Computed values

With r²SCAN+rVV10 with HSE06 band edges, we obtain for substitutional C on the N site in lithium borohydride monoammoniate (space group Pnma, #62) (in equilibrium with the host's decomposition products) a formation energy (EF = Eg/2) of 2.29 eV.
With r²SCAN with HSE06 band edges, we obtain for Se on the Si site in Ga₂SeSi (space group I-42d, #122) (optimal growth conditions for forming the defect) (remark: further charges may be stable) a formation energy (EF = Eg/2) of 1.08 eV.
With r²SCAN with HSE06 band edges, we obtain for substitutional K on the Ba site in rhombohedral BTO (space group R3m, #160) (optimal growth conditions for forming the defect) (remark: further charges may be stable) a formation energy (EF = Eg/2) of 0.01 eV.
Calculations on substitutional Mg on the Y site in O₁₂WY₆ (space group R-3, #148) (optimal growth conditions for forming the defect) with r²SCAN with HSE06 band edges (remark: further charges may be stable) yield a formation energy (EF = Eg/2) of 0.84 eV.
With r²SCAN with HSE06 band edges, we obtain for N on As's site in ZnAs2 (space group P43212) (site 8b at 0.0 0.98 0.87, in the growth that favours it most) (remark: further charges may be stable) a formation energy (EF = Eg/2) of 2.41 eV.
Calculations on substitutional C on the O site in Au₂CaO₄ (space group I4₁/a, #88) (in equilibrium with the host's decomposition products) with r²SCAN with HSE06 band edges yield a formation energy (EF = Eg/2) of 7.08 eV.
Calculations on Li on Cd's site in Ag2CdSnS4 (space group Pc) (in the growth that favours it most) with r²SCAN+rVV10 with HSE06 band edges (remark: further charges may be stable) yield a formation energy (EF = Eg/2) of 0.34 eV.
With r²SCAN with HSE06 band edges, we obtain for O vacancy in beta′-MoO3 (space group P21/c) (site 4e at 0.21 0.05 0.5, in the growth that favours it most) (remark: further charges may be stable) a formation energy (EF = Eg/2) of -1.14 eV.
With r²SCAN with HSE06 band edges, we obtain for a S self-interstitial in calcium hafnium sulfide (space group Pnma, #62) (optimal growth conditions for forming the defect) (remark: further charges may be stable) a formation energy (EF = Eg/2) of 1.47 eV.
Calculations on F on O's site in Bi2CuSbO6 (space group P21/c) (site 4e at 0.33 0.72 0.44, in the growth that favours it most) with r²SCAN with HSE06 band edges (remark: further charges may be stable) yield a formation energy (EF = Eg/2) of 0.67 eV.
With r²SCAN+rVV10 with HSE06 band edges, we obtain for a Mo monovacancy in molybdenum sulfide selenide (space group P-3m1, #164) (optimal growth conditions for forming the defect) (remark: further charges may be stable) a formation energy (EF = Eg/2) of 3.78 eV.
With r²SCAN with HSE06 band edges, we obtain for Pr on Y's site in beta-Y2Si2O7 (space group C2/m) (in the growth that favours it most) a formation energy (EF = Eg/2) of 0.34 eV.